Calculations on ScAl (amorphous) (melt-quench model, fixed atomic positions) with r2SCAN + Kubo-Greenwood on PBEsol geometries (remark: this method missed its lab check on glasses; not fully relaxed; a learned potential made the glass) yield a residual resistivity ρ<sub>0</sub> of 183 μΩ cm.
Calculations on the O<sub>i</sub>-H<sub>i</sub> associate in m-hafnium oxide (ground-state configuration in each charge state) with DD-r2SCAN (remark: not checked against measurements) yield a relaxation volume ΔV<sub>rel</sub> of the -1 charge state, Fermi energy at the valence band edge of 6.1 Å3, a relaxation volume for q = -1, E<sub>F</sub> at the CBM of 4.9 Å3, a change in formation energy per unit tensile biaxial strain in the (001) plane for charge state -1 with the Fermi level at the valence band maximum of -3 meV/% and a rate of change of formation energy with axial tensile strain, stress applied along [100] only, charge -1, electron chemical potential at the valence band maximum of -18 meV/%.
Calculations on O-substituted N site in an a-HfO<sub>2</sub> layer stack contacted by TaN(001) electrodes (N = 8.0×10¹³ cm⁻², inside the electrode at 4.5 Å from interface 1, first shell of 6 Ta) with LAK (remark: one site in one model; only its sign was checked against measurements) yield a ΔΦ<sub>e</sub>, positive for increasing effective work function of 0.02 eV.
With transition-state theory on r2SCAN+rVV10, we obtain for the reaction [C2H6N]* + Ru(C6H6)(chd) → [C2H6N]Ru(C6H6)* + chd (Ru(C6H6)(chd) = (benzene)(1,3-cyclohexadiene)ruthenium) at a full inhibitor layer of bis(dimethylamino)dimethylsilane (bound by SiMe2(NMe2)2 → SiC4H12N* + C2H6N*; 1.1 per nm²), less one molecule per cell, on bare TiN(100) slab (surface cell area 1.78 nm², p = 10 Pa) (remark: not checked against measurements; from a constrained structure, not a true saddle; its electronic state is in doubt; with estimated vibrations) a log10 A (s⁻¹), reaction from the adsorbed state, 250 °C of 13.0 and a decadic logarithm of the rate coefficient in s⁻¹ for reaction out of the adsorbed state at 250 °C of -24.3.
Calculations on HF-mediated Ge–O bond breaking with H<sub>3</sub>O⁺ participation in the oxidized-SiGe model compound Ge(OH)<sub>3</sub>-OSi(OH)<sub>3</sub> in water (3 extra explicit H2O, [preassociated etchant] = 1 M, associative mechanism) with ωB97M-V/C-PCM//B3LYP-D4 (remark: this method missed its lab check; the change with temperature is unreliable) yield a log10 of the reaction rate per bond in 1/s from the Eyring equation at 80 °C with the preassociated etchant complex at 1 M of 6.4.
Calculations on the etch step (*Ge)2GeF2 + HF(g) → (*Ge)GeF3 + *GeH (HF breaking the Ge-Ge back bond; once the site has reacted with 1 HF) on hydrogen-terminated germanium (111) with one Ge-H bond per top-layer atom (lateral cell size: 1.25 nm²) with HSE06-D3(BJ)//r2SCAN+rVV10 (remark: its k-points omit Γ, so the gap may be too wide) yield a calculated thin-slab energy gap before the reaction step, taking surface states into account of 1.89 eV, a slab HOMO energy vs. vacuum before the reaction step of -5.39 eV, an energy of the lowest unoccupied state of the initial slab, referenced to vacuum of -3.50 eV, a calculated thin-slab bandgap (transition state, surface states included) of 1.76 eV and a calculated bandgap of the thin slab with surface states in the adsorbed-product configuration of 1.86 eV.
With r2SCAN+rVV10, we obtain for N on Se's site in 2H-WSe2 in P63/mmc a Bader charge on N for defect charge state q = 0 of -1.28 e and a Bader charge on N for defect charge state q = -1 of -1.32 e.
With r2SCAN on PBEsol geometries, we obtain for randomly located nitrogen interstitial defects (N_i) in tungsten in Im-3m (c = 6.0/100 per lattice site) a density of states at the Fermi level of 0.47 states/(eV atom).
Calculations on the reaction Si-H* + PCl3 → Si-Cl* + PHCl2 on H-passivated Si(110) with a single H bonded to every outermost Si atom (1.25 nm² periodic slab model) with rev-vdW-DF2//r2SCAN+rVV10 (remark: not checked against measurements) yield an adsorbed-product state energy with respect to the isolated reactants of -0.78 eV, a ΔE, separated reactants → separated products of -0.52 eV and a desorption energy of the gaseous by-product of 0.26 eV.
Calculations on electron-impact cracking of C<sub>2</sub>H<sub>6</sub> gas to C<sub>2</sub>H<sub>5</sub>⁺ + H + 2e⁻ (parent molecule: ethane) with r2SCAN-D4//ωB97X-D3(BJ) yield a thermodynamic threshold (T = 0 K) of 12.33 eV.
Calculations on the N<sub>O</sub>-C<sub>O</sub> associate in alpha-alumina (charge -1, atom: C with 1 N at 1.85 Å and 4 Al at 1.90 to 2.08 Å, part of the defect) with r²SCAN yield a net Bader charge on C in the ground state of -1.94 e.
With scalar-relativistic r2SCAN, we obtain for a pair of neutral Ne and Zn atoms in vacuum (lowest electronic state found, unrestricted calculation) a ⟨S^2⟩ at 2.8 Å separation of 0.00 and a ⟨S^2⟩ at 3 Å separation of 0.00.
Calculations on an isolated pair of neutral Sb and Ir atoms (lowest electronic state found, relative to the separate atoms) with scalar-relativistic CCSD(T) (remark: not checked against measurements) yield an interaction energy ΔE<sub>int</sub> at 0.9 Å of 497.1 eV and an interaction energy ΔE<sub>int</sub> at 1 Å of 315.3 eV.
With rev-vdW-DF2//r2SCAN+rVV10, we obtain for NH adsorbed on β-Si3N4(0001) with 6.0 NH2 and 6.0 NH per nm² (coverage 0.67 per nm², reacted: N2H3 (with NH2 from the surface, on Si)) (remark: not checked against measurements; other products may be lower) a reactive adsorption energy relative to the gas-phase molecule (negative = exothermic) of -2.78 eV.
Calculations on Cu<sub>Hf</sub> in ordered Hf<sub>0.5</sub>Zr<sub>0.5</sub>O<sub>2</sub> in Pc (spin state with total moment 3 μB for defect charge +2 and 4 μB for defect charge +1, metastable form of the defect at charge +2) with HISS (remark: the same atoms are lower as another defect; may be a broken-symmetry spin state; one charge is never the lowest (negative U); the spin is unsure) yield a generalised configuration coordinate offset ΔQ between the +2 and +1 charge states of 3.45 amu^½ Å and a largest atom displacement on changing charge state, +2/+1 of 0.17 Å.
With r²SCAN, we obtain for an O atom (bonded to 3 In; 2.06 Å from the defect) at interstitial H (charge +1; as a hydroxyl; nearest metals Zn at 2.4 Å, In at 2.5 Å, Zn at 2.5 Å, In at 2.6 Å and In at 2.6 Å) in amorphous mixed oxide of indium, gallium and zinc in the atomic proportions 4:2:3 (remark: such values missed their lab check; a learned potential made the glass) a ¹⁷O QCC (C_Q) of 5.39 MHz and an electric field gradient asymmetry parameter of 0.51.
With r2SCAN+rVV10, we obtain for the etch step (*N)(*O)2SiF + HF(g) → (*O)2SiF2 + *NH (HF breaking the Si-N back bond, with a neighbouring group of the surface as the proton's relay) on amorphous Si<sub>2</sub>N<sub>2</sub>O with NH<sub>2</sub>, OH and NH surface densities of 1.7, 3.4 and 3.4 nm⁻², respectively (at the Si that starts bonded to F at 1.59, O at 1.62, O at 1.62 and N at 1.70 Å, whose 1.70 Å bond breaks, 1.18 nm² cell) (remark: one patch of a glass that a learned potential made; one site of one small amorphous model; the surface is metastable, as it has a lower form) a zero-point energy term in the adsorption energy of the pre-reaction complex of 0.09 eV.
Calculations on the gas-phase addition reaction of MoOCl<sub>3</sub> with NH<sub>3</sub> giving Mo(NH<sub>2</sub>)(OH)Cl<sub>3</sub> with PW6B95-D3(BJ)//ωB97X-D3(BJ) (remark: not checked against measurements) yield a heat of reaction ΔH at 298 K of -2.9 kJ/mol.
With scalar-relativistic CCSD(T), we obtain for a pair of neutral B and Ag atoms in vacuum (b = 0 trajectory on the lowest electronic state found, as a function of relative translational energy) (remark: not checked against measurements) an apsis of the collision at 1 eV of 1.515 Å, an apsis of the collision at 3 eV of 1.418 Å, an apsis of the collision at 10 eV of 1.235 Å, an apsis of the collision at 30 eV of 1.025 Å, an apsis of the collision at 100 eV of 0.797 Å and an apsis of the collision at 300 eV of 0.597 Å.
Calculations on a Zn atom (bonded to 4 O; to 5 O without the defect; 3.99 Å from the defect) at interstitial H (charge -1; as H on metal; nearest metals Ga at 1.6 Å, Zn at 1.8 Å, Zn at 2.9 Å, Zn at 3.2 Å and Zn at 3.3 Å) in amorphous InGaZnO<sub>4</sub> (a-InGaZnO<sub>4</sub>) with LAK on r2SCAN geometries (remark: such values missed their lab check; a learned potential made the glass; the structure isn't a minimum in HSE06; usually not the lowest form at this charge) yield a C_Q(⁶⁷Zn) of 19.9 MHz.
Calculations on Mo<sub>Pb</sub> in PZT 50/50 in R3m (3a site, CN = 9 (O), d<sub>avg</sub> = 2.77 Å) with DD-RSH-CAM (remark: a lower state may be missing; less sure for a partly filled d or f shell) yield a (+3/+4) thermodynamic transition level above the valence band edge of 1.75 eV, a (+3/+4) thermodynamic transition level below the conduction band edge of 2.63 eV, a (+1/+3) thermodynamic transition level above the valence band edge of 2.44 eV, a (+1/+3) thermodynamic transition level below the conduction band edge of 1.94 eV, a (-1/+1) thermodynamic transition level above the valence band edge of 3.09 eV and a (-1/+1) thermodynamic transition level below the conduction band edge of 1.29 eV.
With RPBE on rescaled r2SCAN geometries, we obtain for a suspended (100)-oriented film, 0.38 nm in thickness, of rhodium in Fm-3m (2-layer slab at 300 K, current in the [011] direction) (remark: not checked against measurements; functionals differ widely on its moments) a Sharvin conductance per width G<sub>Sh</sub>/W at a Fermi-level offset of -0.2 eV of 11.9 G₀/nm, a Sharvin conductance per width G<sub>Sh</sub>/W at a Fermi-level offset of -0.1 eV of 11.4 G₀/nm, a Sharvin conductance per width G<sub>Sh</sub>/W at a Fermi-level offset of +0.1 eV of 10.1 G₀/nm and a Sharvin conductance per width G<sub>Sh</sub>/W at a Fermi-level offset of +0.2 eV of 9.64 G₀/nm.
With spin-polarized r2SCAN+rVV10 on geometries relaxed without spin, we obtain for a shorted capacitor of polar (Pca21) Hf0.5Zr0.5O2 (001) between Ta-ended TaN(111) electrodes (6 cation planes thick, ordered alloy, rock-salt TaN strained to fit the film, abrupt single-domain model, polarization counted from cubic fluorite) (remark: the same calculation in HSE06 missed its lab check; the film is so thin that its interfaces distort its middle; an electrode reconstructed) an electron SBH at the interface on the tail side of the polarization vector of 1.09 eV, an n-type SBH (polarization into the interface) of 1.65 eV, a p-type SBH (polarization away from the interface) of 3.58 eV and a hole Schottky barrier height with polarization pointing toward the interface of 3.02 eV.
Calculations on SiGe (F-43m) with Sb replacing 3.7% of the Si atoms (8.7×10²⁰ cm⁻³) (neutral dopants arranged periodically in an ordered alloy, fixed undoped r2SCAN cell, without spin-orbit interaction) with HSE06 on r2SCAN geometries (remark: this method missed its lab check) yield a Drude effective mass of the dopant-free host with as many conduction electrons, modelled with rigid bands of 0.368 m_0 and a rigid-band unscreened plasma energy of the pristine host at equal electron density of 1.80 eV.
Calculations on gaseous WMe5 (name: pentamethyltungsten) with ωB97M-V//ωB97X-D3(BJ) (remark: not checked against measurements) yield a VIE of 6.74 eV, an IP_ad of 6.59 eV, an adiabatic electron affinity (EA_a) of 1.02 eV and an anion vertical electron detachment energy (VEDE) of 1.68 eV.
With r2SCAN+rVV10, we obtain for a wurtzite Zn<sub>0.67</sub>Mg<sub>0.33</sub>O(0001) film sandwiched between Ta-terminated TaN(111) electrodes under short-circuit conditions (monodomain film with 8 cation planes, chemically ordered with the minority cation in zigzag chains, lattice mismatch taken up by straining the rocksalt TaN) (remark: not checked against measurements; an interface reacted; carriers spilled into the film in r2SCAN+rVV10, so barriers and fields reflect a pinned band edge, not the interface) a zero-field out-of-plane polarisation of the structure at the film centre, referenced to the layered hexagonal structure of 81.2 μC cm⁻² and a mid-film electric displacement of 80.2 μC cm⁻².
With r2SCAN + Kubo-Greenwood on PBEsol geometries, we obtain for random vacancies on the N sublattice of tantalum nitride in Fm-3m (N-site fraction 6%, overall site fraction 2.9/100, no phonons, direction-averaged) (remark: not checked against measurements; may be somewhat high, as the method gives the perfect crystal a resistivity too; the perfect host distorts too; part may come from the host's own distortion) a residual resistivity ρ<sub>0</sub> of 65.6 μΩ cm and a specific residual resistivity of the defects ρ<sub>0</sub>/c of 23 μΩ cm per % of sites.
Calculations on substitutional Si_(1−x)In_x (Fd-3m, x = 3.12%, [In] = 1.5×10²¹ cm⁻³) (periodically doped with neutral impurities, r2SCAN cell parameters from before doping, excluding SOC) with r²SCAN (remark: not checked against measurements) yield a distance of the Fermi level below the top of the valence band when as many holes are added to the undoped host's rigid bands of 0.396 eV and a rigid-band density of states at the Fermi level of the undoped host at the same hole concentration of 6.3e+21 per eV per cm³.
Calculations on a pair of neutral Al and Te atoms in vacuum (lowest electronic state obtained, classical binary collision, repulsive part of the potential only, aluminum on tellurium at rest, incident energy in the lab frame) with scalar-relativistic r2SCAN (remark: not checked against measurements) yield a S<sub>n</sub> at 121 eV of 140 eV Å², a S<sub>n</sub> at 363 eV of 248 eV Å², a S<sub>n</sub> at 1211 eV of 424 eV Å² and a S<sub>n</sub> at 3634 eV of 599 eV Å².
Calculations on the SiH<sub>3</sub>* adlayer on Si–Ti-terminated C54-TiSi<sub>2</sub>(131) (cell axes a < b < c) (periodic surface cell of 1.11 square nanometres) with rev-vdW-DF2 (remark: not checked against measurements) yield a mean formation energy per adsorbate at 0.9 per nm², against SiH<sub>4</sub>(g) and H<sub>2</sub>(g) of -1.44 eV, a mean formation energy per adsorbate at 1.8 per nm², against SiH<sub>4</sub>(g) and H<sub>2</sub>(g) of -1.37 eV, a mean formation energy per adsorbate at 2.7 per nm², against SiH<sub>4</sub>(g) and H<sub>2</sub>(g) of -1.30 eV, a mean formation energy per adsorbate at 3.6 per nm², against SiH<sub>4</sub>(g) and H<sub>2</sub>(g) of -1.12 eV, a mean formation energy per adsorbate at 4.5 per nm², against SiH<sub>4</sub>(g) and H<sub>2</sub>(g) of -1.02 eV and a mean formation energy per adsorbate at 5.4 per nm², against SiH<sub>4</sub>(g) and H<sub>2</sub>(g) of -0.96 eV.
Calculations on the gas-phase reaction Zr(NCO)4 → Zr(NCO)3 + NCO with a collision-limit estimate on PBE0-D3(BJ) (remark: not checked against measurements) yield a maximum possible log10 k∞ at 200 °C, k∞ in s⁻¹ of -35.2, a maximum possible log10 k∞ at 300 °C, k∞ in s⁻¹ of -25.7 and a maximum possible log10 k∞ at 400 °C, k∞ in s⁻¹ of -19.0.
Calculations on Ge (Fd-3m) with Si on 1.56% of the Ge sites (6.8×10²⁰ cm⁻³) (periodic array of neutral dopants, at the undoped r2SCAN lattice, no spin-orbit coupling, conduction band edge taken at L) with r²SCAN (remark: not checked against measurements) yield a folding-corrected conduction band slope dE/dk relative to the undoped band's, at the energy one electron per dopant would fill up to of 0.99, a fraction of spectral weight remaining in the unfolded conduction band at the one-electron-per-dopant filling level of 99 %, a contribution of silicon orbitals to the conduction band at the hypothetical Fermi surface for one electron per dopant of 1.2 % and a contribution of the replaced host atom to the conduction band before doping, at the Fermi level for one electron per dopant of 1.6 %.